Calculated properties

Formula; Space group; Case; Theory; Remark; Result
product complex of the gas-phase reaction Hf(CH3)2Cp2 + SiCl(OSiH3)3 → Hf(CH3)Cp2Cl + Si(CH3)(OSiH3)3; -; "singlet; second reactant: a molecular model of a chloride; surface modeled: silica"; PW6B95-D3(BJ)//ωB97X-D3(BJ); not checked against measurements; enthalpy at 298 K relative to the separated reactants -152.1 kJ/mol
vacuum-separated ZrO2 (100) slab containing 6 cation layers and constructed from the monoclinic structure (space group P21/c); -; surface loading of 2 HF for every 28 Å² of each face; r2SCAN+rVV10; not checked against measurements; "surface energy (mean of both faces, relative to the crystal and free HF at 0 K) -0.75 J/m²; energy relative to the bulk monoclinic (P21/c) phase and free HF at 0 K -215.2 meV per cation; energy change from the bare film (per HF taken up, negative if favorable) -2.332 eV"
gaseous CoCl2(SMe2); -; name: dichloro(dimethyl sulfide)cobalt; binary-encounter-Bethe (BEB) theory on Hartree-Fock orbitals with an ωB97M-V threshold; "not checked against measurements; Hartree-Fock's electronic state may differ from DFT's"; "total electron-impact ionization cross section at 10 eV 0.0462 Å²; total electron-impact ionization cross section at 12 eV 0.388 Å²; total electron-impact ionization cross section at 15 eV 2.41 Å²; total electron-impact ionization cross section at 20 eV 6.27 Å²; total electron-impact ionization cross section at 30 eV 11.9 Å²; total electron-impact ionization cross section at 50 eV 16.6 Å²"
α-aluminium oxide; #167; Ga_{Al}–C_{O} complex, charge -2, C1 symmetry, local vibrational mode: the 2nd highest of 2; RPBE at r2SCAN's lattice; "its lab check passed, but had no case like this; the structure may be metastable in r2SCAN; may lie within the host's longitudinal optical band"; harmonic wavenumber 899 cm-1
isolated neutral Sc–Ba diatomic system; -; lowest-energy spin-unrestricted solution found; scalar-relativistic CCSD(T); unlike r2SCAN's; "net number of unpaired spins (0.4 Å apart) 3; net number of unpaired spins (0.45 Å apart) 1"
polar orthorhombic HfO2 (space group 29) with a cation-site Ce fraction of 6.25%; -; (111) film with εxx = εyy = -3% in the film plane, one Hf30Ce2O64 SQS supercell, all polar units switched together via the tetragonal phase; r2SCAN+rVV10; not checked against measurements; "switching barrier 48.0 meV per formula unit; energy of the reversed state relative to the start, with the dopants left in place 11.7 meV per formula unit; spontaneous polarization (half the charge switched along c) 57.3 μC/cm²; spontaneous polarization (normal to the film) 34.6 μC/cm²"
B2 MgTl; Pm-3m; r2SCAN structure; PBEsol; -; mean Fermi velocity 14.2 ×10⁵ m/s
polar orthorhombic (Pca21) ZrO2 with Er on 6.25% of the cation sites and compensating vacancies on 1.56% of the O sites; -; stress-free, one quasi-random Zr30Er2O63 cell, uniform polarization reversal with the polar and spacer layers swapping roles; r²SCAN; not checked against measurements; "switching barrier 32.6 meV per formula unit; energy of the reversed state relative to the start, with the dopants left in place 14.7 meV per formula unit; spontaneous polarization (half the charge switched along c) 45.9 μC/cm²"
a-Si3N4 with 4.3 NH2/nm² and 4.3 NH/nm²; -; "Cl atom (bonded to Zr; one of 4 alike) of intact adsorbed ZrCl4, adsorption density 0.86 nm⁻²"; HSE06 ΔSCF on r2SCAN+rVV10 geometries; "not checked against measurements; one small patch, and a learned potential made the glass; the surface is metastable, as it has a lower form"; core-level Cl 2p3/2 binding-energy shift (relative to Cl bonded to Zr in gaseous ZrCl4) -3.72 eV
aluminium; #225; -; r²SCAN; not checked against measurements; bulk ballistic conductance per area at 300 K (along [111]) 1.41 ×10¹⁵ S/m²
amorphous In-Zn oxide (In:Zn = 5:1); -; "O atom (bonded to 4 In; 3.73 Å from the defect) at interstitial H (charge -1; as a hydroxyl; nearest metals Zn at 2.1 Å, In at 2.5 Å, In at 2.5 Å, In at 2.6 Å and In at 3.2 Å)"; LAK on r2SCAN geometries; "such values missed their lab check; a learned potential made the glass; it may ionize in a larger cell; metals trap two of the electrons, and in HSE06 such forms are almost never as stable as charge +1"; quadrupole coupling C_Q of ¹⁷O 1.18 MHz
gas-phase ion-pair dissociation e⁻ + CFBr3 → CBr3⁺ + F⁻ + e⁻; -; -; r2SCAN-D4//ωB97X-D3(BJ); not checked against measurements; thermochemical threshold energy at 0 K 8.82 eV